Simulation summary

Task: estimate the r2SCAN+rVV10 result for wurtzite ZnO with Mg on 50% of the cation sites ((0001) film at +2% biaxial strain, one quasi-random Zn24Mg24O48 cell).
Answer: volume per cation 23.72 Å³, c/a 1.508, internal parameter u averaged over the cell 0.3988 and mean in-plane stress (tensile positive) 3.4 GPa